Calculated properties

crystal	symmetry	functional	volume [Å³/atom]
zirconium magnesium nitride Zr$_{2}$MgN	No. 63	N12	17.0